Computed values

* Pd3SeS5 (space group R3): rev-vdW-DF2 E_f -0.33 eV per atom
* MgZrN2 (space group I41/amd): BEEF-vdW harmonic mean of the directional hole effective masses 0.443 mₑ, Voigt–Reuss–Hill shear modulus 131.1 GPa, isotropic Young's modulus in the Voigt–Reuss–Hill (VRH) scheme 317.9 GPa, C11 373.9 GPa, C12 124.2 GPa
* Pb7S5Se2 (space group C2/m), -1.5% biaxial strain in the (001) plane: HSE03+SOC calculated bandgap energy 0.00 eV
* Au7Li (space group No. 139): HISS V/N 17.0 Å^3/atom
* LiGeBiTe3 (space group No. 156): GAM harmonic mean of the directional hole effective masses 0.518 mₑ, C11 41.85 GPa, C12 20.53 GPa, C13 6.44 GPa, C33 17.32 GPa
* Ge4SiC3 (space group Pmm2): GW (G0W0 from HSE06) calculated bandgap energy 0.73 eV
* Hf2WNi4Ge4 (space group No. 71): HSE06 hybrid DFT mean density of states in a window of roughly ±0.4 eV centred on EF 0.392 states/eV per atom
* NaAu3ZrSe2S2 (space group No. 35): r2SCAN+SOC V/N 25.2 Å^3/atom